TaC (space group Fm-3m), Au migration by the vacancy mechanism, on C's site, paired with a vacancy of C, rich limits set by the pure elements or spontaneous vacancies, ignoring other compounds by optB86b-vdW on r2SCAN geometries (remark: the same calculation in r2SCAN missed its lab check; diffusion in real samples may be far faster) -> activation energy of diffusion with equilibrium vacancies (Ta-rich) 3.39 eV, activation energy of diffusion with equilibrium vacancies (C-rich) 3.99 eV
Ti(OiPr)4 adsorbed on bare β-Ga2O3(010), molecular adsorption, coverage 0.49 nm⁻² by r2SCAN+rVV10 (remark: the surface is metastable, as it has a lower form) -> shortest bond from adsorbate Ti to surface O 1.98 Å, shortest bond from adsorbate O to surface Ga 1.90 Å, largest change in Ti-O bond length on adsorption 0.250 Å, largest change in C-O bond length on adsorption 0.046 Å, largest change in C-H bond length on adsorption 0.011 Å